| compound | symmetry | case | theory | result |
|---|---|---|---|---|
| monoclinic AlRb₅O₄ | P2₁/c, No. 14 | temperature: 300 | r²SCAN | κL (avg., isotopically pure, 300 K, r2SCAN-BTE) 0.64 W m⁻¹ K⁻¹; Γ_4ph/Γ_total of heat-carrying phonons at 300 K (r2SCAN, BTE) 14.3 %; Λ50 at 300 K (phonon BTE, r2SCAN) 9.7 nm; lattice thermal conductivity along the a axis at 300 K from the Boltzmann transport equation with r2SCAN 0.58 W m⁻¹ K⁻¹; lattice contribution to the thermal conductivity along b at 300 K (Boltzmann transport, r2SCAN meta-GGA) 0.65 W m⁻¹ K⁻¹ |
| CuAgAsP3 | P21/c | temperature: 300 | r²SCAN+rVV10 | κL (avg., isotopically pure, 300 K, r2SCAN-BTE) 1.52 W m⁻¹ K⁻¹; Γ_4ph/Γ_total of heat-carrying phonons at 300 K (r2SCAN, BTE) 12.2 %; Λ50 at 300 K (phonon BTE, r2SCAN) 37.8 nm |
| rhombohedral ThHgLa₂O₆ | R-3m, No. 166 | temperature: 300 | r²SCAN | κL (avg., isotopically pure, 300 K, r2SCAN-BTE) 6.06 W m⁻¹ K⁻¹; Γ_4ph/Γ_total of heat-carrying phonons at 300 K (r2SCAN, BTE) 5.1 %; Λ50 at 300 K (phonon BTE, r2SCAN) 76.7 nm |